Simulation summary

| crystal | space group | functional | result | observed |
|---|---|---|---|---|
| tetragonal In2S3 | I4_1/amd | HISS | calculated band gap by HISS 2.36 eV | band gap = 2.1 eV |
| monoclinic LiZn2AlS4 | Pc | HISS | calculated band gap by HISS 4.70 eV; calculated excess of the least direct gap over the band gap by HISS 0.00 eV | - |
| ZnIn2SiP4 | I-42m | HISS | calculated band gap by HISS 2.57 eV; calculated excess of the least direct gap over the band gap by HISS 0.05 eV | - |
| orthorhombic Mg3ZnS4 | Pmn2_1 | HISS | calculated band gap by HISS 4.82 eV; calculated excess of the least direct gap over the band gap by HISS 0.00 eV | - |